Computed values

Q: What does OFR2 give for La2Al3Si in Pmm2 (remark: doubtful)?
A: The density of states within about 0.2 eV of the Fermi level is 0.367 states/eV per atom.

Task: estimate the r2SCAN+SOC result for tetragonal Ta2IrPtCu2Al2 in P-4m2.
Answer: density of states within about 0.2 eV of the Fermi level 0.390 states/eV per atom

Task: estimate the DFT-HSE06 result for Mg2ZnIn in Cmmm (on the lattice of Mg2AuIn).
Answer: density of states within about 0.2 eV of the Fermi level 0.340 states/eV per atom

Q: What does DFT-PBEsol give for PMCA Cu2ZnSnS4 (-2.4% (001) biaxial strain)?
A: The density of states within about 0.2 eV of the Fermi level is 0.064 states/eV per atom, the energy relative to the unstrained cell is 6.363 meV/atom and the mean in-plane stress, positive in tension is -2.231 GPa.